GGA-PBEsol predicts that Ir2PtPdSi4 (space group Pm) (-3.6% biaxial strain in the (001) plane) has a density of states within about 0.2 eV of the Fermi energy of 0.148 states/eV per atom, an energy difference ΔE with respect to the unstrained lattice of 46.68 meV/atom and an average in-plane normal stress (+ tensile, − compressive) of -15.03 GPa. In experiments on unstrained CoFe (Pm-3m), the ordered moment is 2.9 μB (for Fe). WC predicts that B2 CoFe (space group Pm-3m) (-1% uniaxial strain along [110]) has a density of states within about 0.2 eV of the Fermi energy of 0.726 states/eV per atom, a mean Fermi speed of 3.435 10⁵ m/s, a spin polarization around the Fermi energy of -60.13 % and a largest atomic spin magnetic moment of 2.784 μB. LDA gives C₂Mo (space group P6₂22) a density of states within about 0.2 eV of the Fermi energy of 0.335 states/eV per atom. MS2 gives an atomically thin sheet of Nb₂SSe₃ a density of states within about 0.2 eV of the Fermi energy of 0.768 states/eV per atom. LDA predicts that C₃GeSi₃Sn (space group Pm) (-2.4% biaxial strain in the (010) plane, other dimensions held) has a density of states within about 0.2 eV of the Fermi energy of 0.076 states/eV per atom, an energy difference ΔE with respect to the unstrained lattice of 20.16 meV/atom and an average in-plane normal stress (+ tensile, − compressive) of -10.27 GPa. GGA-PBE predicts that Al₃W (space group I4/mmm) has a density of states within about 0.2 eV of the Fermi energy of 0.653 states/eV per atom and a mean Fermi speed of 3.990 10⁵ m/s. SCAN predicts that BGaNP (space group P3m1) has a density of states within about 0.2 eV of the Fermi energy of 0.210 states/eV per atom. rev-vdW-DF2 gives AlGaTe₃ (space group C2/m) (remark: doubtful) a density of states within about 0.2 eV of the Fermi energy of 0.133 states/eV per atom. r²SCAN+rVV10 predicts that CdO (space group P4/nmm) (remark: doubtful) has a density of states within about 0.2 eV of the Fermi energy of 0.091 states/eV per atom. GGA-PBEsol predicts that InO₂Ta (space group R3̄m) has a density of states within about 0.2 eV of the Fermi energy of 0.436 states/eV per atom. LDA predicts that CuGaS₂ (space group P3m1) (+2% biaxial strain in the (10-10) plane, other dimensions held) (remark: doubtful: the average over energy may be far from the value at the Fermi level itself, and can even change the other way) has a density of states within about 0.2 eV of the Fermi energy of 0.178 states/eV per atom. rSCAN predicts that PdPtSn₂ (space group Pmn2₁) (+4.5% shear strain between [010] and [100]) has a density of states within about 0.2 eV of the Fermi energy of 0.235 states/eV per atom. GGA-PBEsol gives TiTaCN (space group P4/mmm) a density of states within about 0.2 eV of the Fermi energy of 0.360 states/eV per atom, a mean Fermi speed of 7.667 10⁵ m/s, a Hill shear modulus of 214.8 GPa, a VRH-averaged elastic modulus E of 526.8 GPa, an elastic stiffness coefficient c11 of 589.7 GPa and an elastic stiffness coefficient c12 of 244.2 GPa. Experiment gives unstrained GaMn3N (cubic, Pm-3m) an ordered moment of 2.34 μB (for Mn, 4.2 K). LDA predicts that GaMn₃N (space group Pm3̄m) (+1.5% biaxial strain in the (001) plane, other dimensions held) has a density of states within about 0.2 eV of the Fermi energy of 0.752 states/eV per atom, a spin polarization around the Fermi energy of -27.99 % and a largest atomic spin magnetic moment of 1.028 μB. r²SCAN gives AgCuInIr (space group Pmmm) (-2.25% biaxial strain in the (001) plane) a density of states within about 0.2 eV of the Fermi energy of 0.260 states/eV per atom, a mean Fermi speed of 7.034 10⁵ m/s, an energy difference ΔE with respect to the unstrained lattice of 14.07 meV/atom and an average in-plane normal stress (+ tensile, − compressive) of -6.510 GPa. GGA-PBEsol gives CoCu₂Ni₂ (space group R3̄m) (-1% biaxial strain in the (0001) plane) a density of states within about 0.2 eV of the Fermi energy of 0.949 states/eV per atom, a spin polarization around the Fermi energy of -63.75 %, a largest atomic spin magnetic moment of 1.637 μB, an energy difference ΔE with respect to the unstrained lattice of 3.080 meV/atom and an average in-plane normal stress (+ tensile, − compressive) of -4.570 GPa.